When CdI (P-3m1) is calculated with r²SCAN+rVV10, the 4d orbital population per Cd atom (occupied states) is 10, the occupied Cd 4d band center relative to the valence band maximum is -7.97 eV, the 5p orbital population per I atom (occupied states) is 5.6 and the occupied I 5p band center relative to the valence band maximum is -2.34 eV.